At the PBE+D4 level, B2 MgAg (under 15 GPa pressure) shows a N(E) within ~0.2 eV of EF of 0.260 states/eV per atom, a mean Fermi speed of 13.18 10⁵ m/s, a ħω_p (directional average) of 8.930 eV and a ⟨ρλ⟩ (orientational average) of 8.511 10⁻¹⁶ Ω m².